{"formula": "ordered Hg₀.₅Zn₀.₅S (010)", "sg": "Pmn2₁, no. 31", "case": "film thickness 8.0 Å", "xc": "DFT-LDA", "ionisation energy [eV]": 5.99}
{"formula": "Se₂Te", "case": "atomically thin sheet", "xc": "DFT (PBEsol)", "ionisation energy [eV]": 5.54}
{"formula": "ClH₂NdO₂ (010)", "sg": "P2₁/m, no. 11", "case": "film thickness 5.7 Å", "xc": "DFT (PBEsol)", "ionisation energy [eV]": 4.54}
{"formula": "monoclinic wolframite-type CuO₄W (001)", "case": "film thickness 5.0 Å", "xc": "r2SCAN meta-GGA", "remark": "not the ground state", "ionisation energy [eV]": 7.67}
{"formula": "CuO₂Rb (100)", "sg": "Cmcm, no. 63", "case": "film thickness 4.9 Å", "xc": "r2SCAN meta-GGA", "ionisation energy [eV]": 3.08}
{"formula": "AlGa₃N₆Sc₂ (010)", "sg": "Cmmm, no. 65", "case": "film thickness 6.4 Å", "xc": "r2SCAN meta-GGA", "ionisation energy [eV]": 3.77}
{"formula": "Ag₄SbSe₄ (110)", "sg": "C2/m, no. 12", "case": "film thickness 7.4 Å", "xc": "HSE06 hybrid DFT", "ionisation energy [eV]": 5.83}
{"formula": "InO₄Ru (001)", "sg": "P2/c, no. 13", "case": "film thickness 10.4 Å", "xc": "r2SCAN meta-GGA", "remark": "not the ground state", "ionisation energy [eV]": 5.90}
{"formula": "Al2PSb", "sg": "R3m", "case": "(11-20) surface, 10.3 Å film", "xc": "HSEsol", "ionisation energy [eV]": 5.39}
{"formula": "Cl₂KTl (112̄0)", "sg": "R3m, no. 160", "case": "film thickness 4.3 Å", "xc": "DFT (PBEsol)", "ionisation energy [eV]": 5.48}
{"formula": "GaI₅Na₄ (110)", "sg": "C2/m, no. 12", "case": "film thickness 8.6 Å", "xc": "DFT (PBEsol)", "ionisation energy [eV]": 5.27}
{"formula": "MoO₄Zn", "sg": "C2/c, no. 15", "case": "atomically thin sheet, 2 layers thick", "xc": "vdW-DF-C09", "ionisation energy [eV]": 7.75}
{"formula": "Sc₂Te₃ (101̄0)", "sg": "R3̄, no. 148", "case": "film thickness 8.1 Å", "xc": "vdW-DF3-opt1", "ionisation energy [eV]": 5.33}
{"formula": "MgPb₃S₃Se (010)", "sg": "Cm, no. 8", "case": "film thickness 10.2 Å", "xc": "DFT-LDA", "ionisation energy [eV]": 4.88}
{"formula": "RbAgH2Br4", "sg": "I222", "case": "(010) surface, 4.0 Å film", "xc": "r2SCAN meta-GGA", "ionisation energy [eV]": 6.22}
{"formula": "tetragonal NbO₄Y (001)", "sg": "I4₁/a, no. 88", "case": "film thickness 10.9 Å", "xc": "HSE12", "ionisation energy [eV]": 8.68}
{"formula": "GaO", "sg": "Immm", "case": "(010) surface, 9.9 Å film", "xc": "DFT (PBEsol)", "ionisation energy [eV]": 5.40}
{"formula": "CuInS₂ (010)", "sg": "Pna2₁, no. 33", "case": "film thickness 15.5 Å", "experiment": "CuInS2 (I-42d): ionisation energy 5.05 eV", "xc": "OFR2", "ionisation energy [eV]": 4.97}
{"formula": "AgCrP₂S₆", "sg": "P2/c, no. 13", "case": "atomically thin sheet, layer count 1", "xc": "HSE06 hybrid DFT", "remark": "not the ground state", "ionisation energy [eV]": 6.73}
{"formula": "NbO₄Rh", "case": "slab model of the (001) surface, ≈13-Å-thick layer with the outermost O substituted by Se, indices in the ordered crystal's lattice basis", "xc": "HISS+SOC", "ionisation energy [eV]": 6.30}
{"formula": "ErSe₂Tl (112̄0)", "sg": "R3̄m, no. 166", "case": "film thickness 4.1 Å", "xc": "EV93", "ionisation energy [eV]": 4.87}
{"formula": "AgFRaS (100)", "sg": "P4/nmm, no. 129", "case": "film thickness 4.3 Å", "xc": "TASK", "ionisation energy [eV]": 3.75}
{"formula": "Ag2GeSiS4", "sg": "Pmn21", "case": "(110) surface, 10.3 Å film", "xc": "r2SCAN meta-GGA", "ionisation energy [eV]": 5.72}
{"formula": "ordered Cd₀.₄Zn₀.₆S₀.₄Te₀.₆ (112̄0)", "sg": "R3m, no. 160", "case": "film thickness 8.4 Å", "xc": "vdW-DF-cx", "ionisation energy [eV]": 5.43}
{"formula": "Ba₂S₃Sr (100)", "sg": "Immm, no. 71", "case": "film thickness 11.0 Å", "xc": "DFT-LDA", "ionisation energy [eV]": 4.01}
{"formula": "In2S3", "sg": "R-3c", "case": "(11-20) surface, 6.6 Å film", "xc": "DFT (PBEsol)", "ionisation energy [eV]": 6.12}
{"formula": "Ga₆S₂SeTe₃", "sg": "Cm, no. 8", "case": "atomically thin sheet, 2 layers thick", "xc": "DFT-LDA", "remark": "doubtful", "ionisation energy [eV]": 5.29}
{"formula": "ordered AlAs₀.₆Sb₀.₄ (010)", "sg": "Cm, no. 8", "case": "film thickness 6.2 Å", "xc": "MS0", "ionisation energy [eV]": 5.43}
{"formula": "ScBi2SbTe6", "sg": "Pm", "case": "sheet, 1 layer", "xc": "HSE06+D3", "remark": "doubtful", "ionisation energy [eV]": 5.63}
{"formula": "Al₂In₃N₂P₃ (100)", "sg": "Imm2, no. 44", "case": "film thickness 7.5 Å", "xc": "vdW-DF2", "ionisation energy [eV]": 5.08}
{"formula": "InGaAlAs3", "sg": "P3m1", "case": "(11-20) surface, 10.3 Å film", "xc": "HSE06 hybrid DFT", "ionisation energy [eV]": 5.47}
{"formula": "O₆PdPtSr (112̄0)", "sg": "P312, no. 149", "case": "film thickness 5.2 Å", "xc": "mBEEF", "ionisation energy [eV]": 6.79}